Computed values

Task: estimate the HSE06 on r²SCAN geometries result for a Ga atom (with a share of the trapped electrons; neighbours O at 1.84, 1.91 and 1.95 Å; nearest metal Ga at 2.46 Å; 3.04 Å from the defect) at interstitial H (charge -1; as a hydroxyl; nearest metals Zn at 2.6 Å, In at 2.6 Å, In at 2.7 Å, Ga at 3.0 Å and In at 3.4 Å) in amorphous InGaZnO4 quenched at 270 K/ps (remark: such values missed their lab check; a learned potential made the glass; metals trap two of the electrons, and in HSE06 such forms are almost never as stable as charge +1).
Answer: C_Q(⁷¹Ga) -31.4 MHz and electric field gradient asymmetry parameter 0.29